When a substitutional cadmium impurity at the magnesium site (Cd_Mg) in magnesium lanthanum iridium germanide (MgLa2Ir3Ge4) (#115) (1 out of 4) is calculated with GGA-PBEsol, the substitutional energy is 0.5 eV. We ran r²SCAN+D3(BJ) on the (10-10) surface of Cu11Al intermetallic (#189) (11.4-Å-thick slab) (remark: doubtful) and found that its average DOS within approximately ±0.2 eV of the Fermi level is 0.347 states/eV per atom. We ran HSEsol on a neutral Mo-on-W antisite (next to 2 Mo and 6 W) in W8Mo (I4/mmm) (27-atom cell) and found that its average DOS within approximately ±0.4 eV of the Fermi level is 0.388 states/eV per atom. When a substitutional tellurium impurity at the boron site (Te_B) in tetragonal Cr2B (1 out of 8) is calculated with SG4 (remark: doubtful: it includes the strain energy of another functional's geometry), the substitutional energy is 6.3 eV. When the (100) surface of VW4Si3 (I4/mcm) (9.6 Å film) is calculated with HSE, the theoretical band gap Eg is 0.0 eV. When MoIr2 intermetallic (#141) is calculated with HSE, the average DOS within approximately ±0.4 eV of the Fermi level is 0.489 states/eV per atom. We ran GGA-PBEsol on Hf3NbTi2C6 (C2/m) and found that its average DOS within approximately ±0.4 eV of the Fermi level is 0.208 states/eV per atom. When a substitutional indium impurity at the niobium site (In_Nb) in AlB2-type NbB2 (1 out of 8) is calculated with GGA-PBEsol, the average DOS within approximately ±0.4 eV of the Fermi level is 0.345 states/eV per atom. We ran LDA on the (100) surface of LaGaAl3 intermetallic (#107) (10.6-Å-thick slab) (remark: doubtful: it includes the strain energy of another functional's geometry) and found that its γ_surf is 1.1 J m⁻². When strontium nickel fluoride (Sr2NiF6) (#164) is calculated with r²SCAN, the VRH shear modulus G is 41.81 GPa, the modulus of elasticity (Hill average) is 108.9 GPa, the C11 is 142.8 GPa, the C12 is 55.49 GPa, the C13 is 71.38 GPa and the C33 is 148.0 GPa. We ran HSE on AgScCaSrTe4 (#10) and found that its bulk modulus K is 45 GPa. When a neutral hafnium vacancy (V_Hf) in hafnium ruthenium iron carbide (HfRu2FeC) (#123) (30-site supercell, all Δμ = 0 relative to the elemental phases) is calculated with GGA-PBEsol, the formation energy is 5.4 eV. We ran r²SCAN+rVV10 on a neutral copper vacancy (V_Cu) in MnCu2SiSe4 (#121) (supercell of 32 atoms) and found that its net spin magnetisation per cell is 19 μ_B and its maximum atom-resolved spin moment is 4.394 μ_B. When a neutral aluminum vacancy (V_Al) in AlBaBO3F2 (#176) (supercell of 48 atoms) is calculated with r²SCAN, the net spin magnetisation per cell is 3 μ_B and the maximum atom-resolved spin moment is 0.563 μ_B. When FeSrCaBaO6 (#82) is calculated with PBEsol+DMFT, the largest persistent d-electron local moment in the paramagnet is 2.392 μ_B and the largest instantaneous d-shell magnetic moment is 2.814 μ_B. We ran LDA on a slab model of the (001) surface of iron fluoride (FeF2) (thickness ≈ 10 Å, Cl substituted for the outermost F) and found that its VBM depth below vacuum is 5.8 eV. We ran HSE on a neutral vanadium-on-ruthenium antisite in V6RuPd intermetallic (#200) (supercell of 32 atoms) and found that its average DOS within approximately ±0.4 eV of the Fermi level is 0.597 states/eV per atom. When a freestanding sheet of aluminum selenide (AlSe) (#186) (layer count 1) is calculated with r²SCAN+D3(BJ), the CBM depth below vacuum is 3.7 eV. We ran r²SCAN on MgGeN2(001) (#14) (8.3-Å-thick slab) and found that its VBM depth below vacuum is 5.1 eV. We ran GGA-PBEsol on the (001) surface of barium tin oxide (BaSn2O3) (#74) (5.1-Å-thick slab) and found that its CBM depth below vacuum is 2.9 eV. We ran optB86b-vdW on In5As4Sb(100) (#44) (8.7-Å-thick slab) and found that its theoretical band gap Eg is 0.7 eV. When In3P2As(10-10) (#186) (3.6-Å-thick slab) is calculated with HSEsol, the theoretical band gap Eg is 2.3 eV. When a neutral boron interstitial (B_i) in tungsten boride (WB2) (#166) (supercell of 36 atoms) is calculated with r²SCAN, the maximum atomic displacement in the host lattice is 0.081 Å. When a neutral calcium vacancy (V_Ca) in calcium thallium oxide (CaTl2O4) (#63) (42-site supercell, all Δμ = 0 relative to the elemental phases) is calculated with MS0 (remark: doubtful: it includes the strain energy of another functional's geometry), the formation energy is 8.9 eV.